First-principles data

Compound, Case, Functional, Minimum C-Rh internuclear distance [Å], C solute Bader net charge [e], Voronoi volume of the carbon solute atom [Å3]
fcc Rh Σ27 (1 -4 1)/(-11 -4 5) asymmetric grain boundary (θ = 35.4°) with interstitial C, "site 41 of 129, sorted from most to least stable with an ML potential, 1.09 solute atoms nm⁻²", r²SCAN, 1.95, -0.55, 9.3